Calculated properties

## Ba4SiGe (space group R-3m), (11-20) surface, 5.5 Å film
r²SCAN+D3(BJ)-ATM results
EA: 1.99 eV

## tetragonal FrNaH2 (space group P4/nmm), (1 0 0)-oriented surface, 18.0 Å film
r²SCAN results
EA: 0.76 eV

## AgBSe2, neutral vacant Se site (Va_Se) (4-fold site) in a sheet, 32-atom cell
LDA results
remark: doubtful
EA: 4.34 eV

## monoclinic Cu2CdGeSTe3 (space group Cm), (0 1 0)-oriented surface, 8.4 Å film
PBEsol results
EA: 3.99 eV

## orthorhombic Sc2BiSbO8 (space group Cmmm), (0 1 0)-oriented surface, 3.5 Å film
r²SCAN+D3(BJ)-ATM results
EA: 5.24 eV

## CdCl2 (space group R-3m), sheet, 1 layer
HSE06@PBE results
EA: 3.61 eV

## orthorhombic Ca3TaN3 (space group Cmcm), (0 0 1)-oriented surface, 7.6 Å film
r²SCAN results
EA: 2.94 eV

## orthorhombic ordered Ge0.25Si0.75 (space group Pmmn), (1 0 0)-oriented surface, 11.7 Å film, hydrogen-capped
vdW-DF-C09 results
EA: 3.62 eV

## Y2Ti2O5S2 (space group I4/mmm), (101) surface, 7.4 Å film
r²SCAN+rVV10 results
EA: 3.63 eV

## rhombohedral RbScTe2 (space group R-3m), (11-20)-oriented surface, 8.5 Å film
HISS results
EA: 2.49 eV

## CsLiPbSe2, thin (001)-oriented layer, about 10 Å thick (on the ordered crystal's own axes), with K for the outermost Cs
LDA results
EA: 2.89 eV

## monoclinic MgBiS2Br (space group C2/m), (1 0 0)-oriented surface, 12.6 Å film
PBEsol results
EA: 3.98 eV

## Cs2HgClBr3 (space group Immm), (100) surface, 13.6 Å film
LDA results
EA: 4.35 eV

## Hf2PtS3Se3 (space group Cm), sheet, 2 layers
r²SCAN+rVV10 results
remark: doubtful
EA: 4.86 eV

## monoclinic Zn6S5Te (space group C2), (1 0 0)-oriented surface, 11.6 Å film
HISS results
EA: 3.21 eV

## Cd3Zn2SeTe4 (space group R3m), (11-20) surface, 8.8 Å film
r²SCAN results
EA: 3.71 eV

## InGa2P2Sb (space group Cm), (010) surface, 8.2 Å film
PBEsol+D3 results
EA: 4.02 eV

## KMnO4, (001) film, about 11 Å thick, with S for the outermost O
r²SCAN results
EA: 5.72 eV

## tetragonal In4AlP4Sb (space group I-4m2), (1 0 0)-oriented surface, 4.2 Å film
HSE06 results
EA: 3.38 eV

## Ga6PAs5 (space group Cm), (010) surface, 6.0 Å film
PBEsol+D3(BJ) results
EA: 4.86 eV

## RbZnP (space group P-6m2), (11-20) surface, 6.1 Å film
SG4 results
EA: 2.25 eV

## RuSbAs (space group P21/c), (010) surface, 12.8 Å film
r²SCAN results
EA: 4.80 eV

## orthorhombic BaCaHgBi2 (space group Cmc21), (1 1 0)-oriented surface, 9.4 Å film
MS-PBEl results
EA: 3.29 eV

## orthorhombic CsNaPtAs2 (space group Cmcm), (1 0 0)-oriented surface, 6.8 Å film
r²SCAN+D3(BJ) results
EA: 0.75 eV

## trigonal Y2ScN3 (space group P-3m1), (11-20)-oriented surface, 8.4 Å film
HSE06 results
EA: 2.12 eV

## rhombohedral ScInSe2 (space group R3m), (11-20)-oriented surface, 3.8 Å film
HISS+SOC results
EA: 3.22 eV

## triclinic InGaB2As4 (space group P1), (0 1 0)-oriented surface, 5.5 Å film
r²SCAN results
EA: 5.11 eV

## Ba2HfO4 (space group I4/mmm), (001) surface, 13.3 Å film
PBEsol results
remark: doubtful
EA: 1.06 eV

## tetragonal Na2InGaSe4 (space group I-4), (1 0 0)-oriented surface, 6.7 Å film
PBEsol results
EA: 4.22 eV

## Cs2PbCl2Br2 (space group I4/mmm), (100) surface, 8.4 Å film
HISS+SOC results
EA: 2.96 eV

## EuMoO4 (space group I41/a), (001) surface, 5.8 Å film
PBEsol results
EA: 3.55 eV

## monoclinic Cs3BP2 (space group C2/c), (1 1 0)-oriented surface, 13.2 Å film
PBEsol results
EA: 1.15 eV